Task: estimate the r2SCAN result for NiAl (Pm-3m) (in biaxial tension in (111), equal strains in the plane, free along its normal) (remark: past the first instability in r2SCAN).
Answer: interatomic distance of the most elongated Ni-Al neighbor pair at 10% applied biaxial strain 2.691 Å, interatomic distance of the most elongated Ni-Al neighbor pair at 12% applied biaxial strain 2.734 Å, interatomic distance of the most elongated Ni-Al neighbor pair at 14% applied biaxial strain 2.778 Å, interatomic distance of the most elongated Ni-Al neighbor pair at 16% applied biaxial strain 2.822 Å, interatomic distance of the most elongated Ni-Al neighbor pair at 18% applied biaxial strain 2.867 Å and interatomic distance of the most elongated Ni-Al neighbor pair at 20% applied biaxial strain 2.911 Å